[HSE06 hybrid DFT] SrMg3Cu [P21/m], (001) surface, 13.7 Å film (remark: doubtful: it includes the strain energy of another functional's geometry): surface energy σ = 0.70 J/m2
[DFT (PBEsol)] LaIr₂Ge₂ (lanthanum iridium germanide) [P4/nmm, no. 129], (100)-oriented surface, film thickness 6.4 Å: work function = 3.98 eV
[HISS] CuAlSeTe [Cc], (010) surface, 12.2 Å film: ionization potential = 6.17 eV
[LAK] Sn₄Si₃Ge₅ [Cm, no. 8], Ga(Sn) (site 2 of 4), Ga doping level: 12.5%: N(E) within ~0.4 eV of EF = 0.124 states/eV per atom